Simulation summary

cubic cobalt disilicide in Fm-3m, No. 225, P hopping between interstitial positions, host Co pushed off its site and replaced by P in the relaxed initial state | DFT-r2SCAN (remark: not checked against measurements; reaching this path from the most stable site may cost more) | classical energy barrier to three-dimensional migration (no ZPE) 2.82 eV | Em (3D diffusion, with ZPE) 2.82 eV
hexagonal niobium disilicide in P6222, No. 180, P hopping between interstitial positions, via a kick-out step in which P replaces a lattice Si atom | DFT-r2SCAN (remark: not checked against measurements) | classical energy barrier to three-dimensional migration (no ZPE) 0.98 eV | Em (3D diffusion, with ZPE) 0.96 eV
orthorhombic dimolybdenum carbide in Pbcn, No. 60, F hopping between interstitial positions | RPBE on rescaled r2SCAN geometries (remark: not checked against measurements) | classical energy barrier to three-dimensional migration (no ZPE) 1.81 eV | energy barrier to diffusion in 3D with zero-point vibrational energy from r2SCAN 1.83 eV
cubic zirconium nitride in Fm-3m, No. 225, Br hopping between interstitial positions, host N pushed off its site and replaced by Br in the relaxed initial state | RPBE on rescaled r2SCAN geometries (remark: not checked against measurements; the small cell strains the interstitial, raising its energy; the small cell strains the saddle, raising its energy) | classical energy barrier to three-dimensional migration (no ZPE) 2.47 eV | energy barrier to diffusion in 3D with zero-point vibrational energy from r2SCAN 2.46 eV
Ni3Al in Pm-3m, N migration by the interstitial mechanism | DFT-r2SCAN (remark: not checked against measurements; run without spin, though r2SCAN would give the crystal moments) | classical energy barrier to three-dimensional migration (no ZPE) 2.32 eV | Em (3D diffusion, with ZPE) 2.29 eV
W in Pm-3n, He migration by the interstitial mechanism | r2SCAN+rVV10 on rescaled r2SCAN geometries (remark: not checked against measurements) | classical energy barrier to three-dimensional migration (no ZPE) 0.11 eV | energy barrier to diffusion in 3D with zero-point vibrational energy from r2SCAN 0.10 eV
hexagonal Ti2AlN in P63/mmc, No. 194, Cl hopping between interstitial positions | RPBE on rescaled r2SCAN geometries (remark: not checked against measurements) | classical energy barrier to three-dimensional migration (no ZPE) 4.68 eV | energy barrier to diffusion in 3D with zero-point vibrational energy from r2SCAN 4.67 eV
Ti2N in P42/mnm, Ar migration by the interstitial mechanism | PBEsol on rescaled r2SCAN geometries (remark: not checked against measurements; in at least one functional the barrier is too small to resolve) | classical energy barrier to three-dimensional migration (no ZPE) 2.68 eV | energy barrier to diffusion in 3D with zero-point vibrational energy from r2SCAN 2.66 eV
tetragonal TiAlN2 in I41/amd, No. 141, He hopping between interstitial positions | RPBE on rescaled r2SCAN geometries (remark: not checked against measurements) | classical energy barrier to three-dimensional migration (no ZPE) 0.31 eV | energy barrier to diffusion in 3D with zero-point vibrational energy from r2SCAN 0.29 eV
orthorhombic titanium monosilicide in Pnma, No. 62, Ar hopping between interstitial positions | PBEsol on rescaled r2SCAN geometries (remark: not checked against measurements; the small cell strains the interstitial, raising its energy; the small cell strains the saddle, raising its energy; the barrier for three-dimensional diffusion is at rougher settings; one hop wasn't confirmed by a DFT saddle, so a barrier may be higher) | classical energy barrier to three-dimensional migration (no ZPE) 2.05 eV | energy barrier to diffusion in 3D with zero-point vibrational energy from r2SCAN 2.03 eV
tetragonal tungsten disilicide in I4/mmm, No. 139, S hopping between interstitial positions | r2SCAN+rVV10 on rescaled r2SCAN geometries (remark: not checked against measurements) | classical energy barrier to three-dimensional migration (no ZPE) 1.88 eV | energy barrier to diffusion in 3D with zero-point vibrational energy from r2SCAN 1.84 eV